First-principles data

When interstitial B in CaPd3 [R-3m] is calculated with r²SCAN, the binding energy of one added B atom is 0.38 eV, the volume that one added B atom takes up is 12.1 Å³ and the change of the cell's net moment with one B atom added is 0.00 μB. We ran r²SCAN on boron at an interstitial site in EuPd3 [Pm-3m, cubic] and found that its binding energy of one added B atom is 1.89 eV and its volume that one added B atom takes up is 6.1 Å³. We ran r²SCAN on boron at an interstitial site in AuCu3-type Pd3Y and found that its binding energy of one added B atom is 1.47 eV, its volume that one added B atom takes up is 6.2 Å³ and its change of the cell's net moment with one B atom added is 0.00 μB. When boron at an interstitial site in Pd3Sr [Pm-3m, cubic] is calculated with r²SCAN, the binding energy of one added B atom is 2.36 eV, the volume that one added B atom takes up is 4.9 Å³ and the change of the cell's net moment with one B atom added is 0.00 μB.